Calculated properties

Q: What does r²SCAN give for ordered Zr$_{0.5}$Ti$_{0.5}$TaSi [Amm2, No. 38]?
A: The lattice constant a is 4.525 angstrom, the unit-cell parameter b is 3.665 angstrom, the cell length c is 12.24 angstrom, the ρ is 9.118 g/cm^3, the average distance from each atom to its closest neighbor is 2.602 angstrom and the shortest Si–neighbor distance in the first coordination shell is 2.540 angstrom.

Q: What does GGA-PBEsol give for ordered Hf$_{0.5}$Zr$_{0.5}$O$_{2}$ [R$\bar{3}$m, No. 166]?
A: The lattice constant a is 3.566 angstrom, the cell length c is 34.95 angstrom, the ρ is 8.638 g/cm^3, the average distance from each atom to its closest neighbor is 2.175 angstrom and the shortest distance between zirconium and a neighbouring atom is 2.188 angstrom.

Q: What does r2SCAN+D3(BJ) give for InSbSe$_{3}$ [R3m, No. 160] (-0.75% biaxial strain in the (0001) plane)?
A: The lattice constant a is 3.971 angstrom, the cell length c is 28.62 angstrom, the ρ is 6.036 g/cm^3, the average distance from each atom to its closest neighbor is 2.748 angstrom, the shortest In–neighbor distance in the first coordination shell is 2.658 angstrom and the d$_{max}$ from In to its first coordination shell is 2.901 angstrom.
Experiment gives unstrained InSbSe3 (α, orthorhombic) a density of 6.16 g/cm³.

Q: What does PBE+D3(BJ) give for InNbS$_{2}$Se$_{2}$ [Pm, No. 6]?
A: The lattice constant a is 5.797 angstrom, the unit-cell parameter b is 3.570 angstrom, the cell length c is 6.654 angstrom, the ρ is 5.186 g/cm^3, the average distance from each atom to its closest neighbor is 2.521 angstrom and the lattice parameter β (conventional cell) is 91.70 deg.

Q: What does GGA-PBE give for B3 aluminium phosphide (+1.6% biaxial strain in the (111) plane)?
A: The lattice constant a is 5.550 angstrom, the ρ is 2.253 g/cm^3, the average distance from each atom to its closest neighbor is 2.386 angstrom, the shortest Al–neighbor distance in the first coordination shell is 2.386 angstrom, the d$_{max}$ from Al to its first coordination shell is 2.409 angstrom and the strain perpendicular to the (111) plane is -0.796 %.
In the lab, unstrained AlP (cubic, F-43m) shows a density of 2.4 g/cm³ (300 K). In the lab, unstrained AlP (sphalerite, F-43m) shows a = 5.451 Å (298 K).

Q: What does GGA-PBEsol give for monoclinic scandium(III) oxide (+1.5% uniaxial strain along [001])?
A: The lattice constant a is 13.10 angstrom, the unit-cell parameter b is 3.181 angstrom, the cell length c is 8.095 angstrom, the ρ is 4.146 g/cm^3, the average distance from each atom to its closest neighbor is 2.067 angstrom and the shortest O–neighbor distance in the first coordination shell is 2.028 angstrom.
Experimentally, unstrained Sc2O3 (monoclinic, C2/m) has a density of 4.163 g/cm³.

Task: estimate the GGA-PBE result for LaCrBC [P41].
Answer: lattice constant a 4.047 angstrom and cell length c 15.15 angstrom

Task: estimate the GGA-PBEsol result for ordered Rb$_{0.5}$K$_{0.5}$Ag [Fm$\bar{3}$m, No. 225] (at 2 GPa).
Answer: lattice constant a 7.854 angstrom, ρ 4.666 g/cm^3, average distance from each atom to its closest neighbor 3.401 angstrom and average of the 8 shortest interatomic distances from the Ag site 3.401 angstrom